{"formula": "gas-phase reaction NbCl5 + H2O → NbCl4(OH) + HCl", "xc": "r²SCAN-D4//PBE0-D3(BJ)", "remark": "not checked against measurements; the barrier from the reactants' complex may be much higher", "ΔH^‡ at 298 K for one step, referenced to isolated reactants [kJ/mol]": 2.5}
{"formula": "ReBr + Br⁻ channel of DEA to gaseous ReBr2", "xc": "PBE0-D3(BJ)//ωB97X-D3(BJ)", "remark": "not checked against measurements; a ground state's spin is unsure", "thermochemical threshold at 0 K [eV]": 0.86}